DFT results

HISS predicts that an O vacancy with added N near the interface of amorphous SiO2 on amorphous InGaZnO4 (model 2) (1.3 Å into the amorphous InGaZnO4 from interface 2) (remark: one site in one model; a metastable level in HSE06; includes a wider rearrangement of the stack; the same calculation in HSE06 missed its lab check) has a transition level above valence band of amorphous InGaZnO4 (0/-1) of 2.40 eV. TASK predicts that a vacant O site with 2 N occupying 2 adjacent O sites, near the amorphous Al2O3/amorphous InGaZnO4 interface (2.4 Å into the amorphous InGaZnO4 from interface 1) (remark: one site in one model; a metastable level in HSE06; the glass itself may hold the carrier; a nearby site is lower; a lower state of another sort isn't counted; the defect moves or rebonds away from this site; includes a wider rearrangement of the stack; the same calculation in HSE06 missed its lab check) has a transition level above valence band of amorphous InGaZnO4 (+2/+1) of 2.05 eV and a transition level above valence band of amorphous InGaZnO4 (+1/0) of 0.07 eV. TASK predicts that O interstitial near the amorphous HfO2/amorphous InGaZnO4 interface (1.4 Å into the amorphous InGaZnO4 from interface 1, bonded to 1 O at charge +2, bonded to 1 Ga + 3 Zn at charge -2) (remark: one site in one model; includes a wider rearrangement of the stack; the defect moves or rebonds away from this site; the same calculation in HSE06 missed its lab check) has a transition level above valence band of amorphous InGaZnO4 (0/-2) of 1.12 eV.